{"formula": "trigonal C2MoN2Nb3", "sg": "P3m1, no. 156", "xc": "r2SCAN meta-GGA", "phonon-limited in-plane resistivity ρab at 300 K [uOhm cm]": 19.52, "phonon-limited resistivity along the c axis at 300 K [uOhm cm]": 259.7, "electron-phonon coupling parameter": 0.265, "electron mean free path at 300 K [nm]": 7.741}
{"formula": "LuTiGe", "sg": "P4/nmm", "xc": "r2SCAN meta-GGA", "phonon-limited in-plane resistivity ρab at 300 K [uOhm cm]": 33.77, "phonon-limited resistivity along the c axis at 300 K [uOhm cm]": 82.32, "electron-phonon coupling parameter": 0.249, "electron mean free path at 300 K [nm]": 5.379}
{"formula": "hexagonal Cu3Mo", "sg": "P6_3/mmc, no. 194", "case": "at the lattice parameters of MoIr3", "xc": "GGA-PBEsol", "phonon-limited in-plane resistivity ρab at 300 K [uOhm cm]": 78.92, "phonon-limited resistivity along the c axis at 300 K [uOhm cm]": 73.03, "electron-phonon coupling parameter": 0.429, "electron mean free path at 300 K [nm]": 2.318}
{"formula": "hexagonal OY3", "sg": "P6_322, no. 182", "case": "at the lattice parameters of Sc3O", "xc": "GGA-PBEsol", "phonon-limited in-plane resistivity ρab at 300 K [uOhm cm]": 104.2, "phonon-limited resistivity along the c axis at 300 K [uOhm cm]": 44.41, "electron-phonon coupling parameter": 0.876, "electron mean free path at 300 K [nm]": 1.668}
{"formula": "tetragonal In2MgSrZn", "sg": "I-4m2, no. 119", "xc": "r2SCAN meta-GGA", "phonon-limited in-plane resistivity ρab at 300 K [uOhm cm]": 20.49, "phonon-limited resistivity along the c axis at 300 K [uOhm cm]": 16.75, "electron-phonon coupling parameter": 0.469, "electron mean free path at 300 K [nm]": 8.224}
{"formula": "Zr2Si", "sg": "I4/mcm", "xc": "GGA-PBEsol", "phonon-limited in-plane resistivity ρab at 300 K [uOhm cm]": 28.77, "phonon-limited resistivity along the c axis at 300 K [uOhm cm]": 11.54, "electron mean free path at 300 K [nm]": 9.794, "experimental value": "resistivity = 49.4 μΩ cm (tetragonal)"}
{"formula": "Hf3C2N", "sg": "I4/mmm", "xc": "r2SCAN meta-GGA", "phonon-limited in-plane resistivity ρab at 300 K [uOhm cm]": 12.65, "phonon-limited resistivity along the c axis at 300 K [uOhm cm]": 12.86, "electron-phonon coupling parameter": 0.389, "electron mean free path at 300 K [nm]": 11.75}
{"formula": "MoSiSb", "sg": "I4mm", "xc": "r2SCAN meta-GGA", "phonon-limited in-plane resistivity ρab at 300 K [uOhm cm]": 25.72, "phonon-limited resistivity along the c axis at 300 K [uOhm cm]": 16.36, "electron-phonon coupling parameter": 0.682, "electron mean free path at 300 K [nm]": 5.246}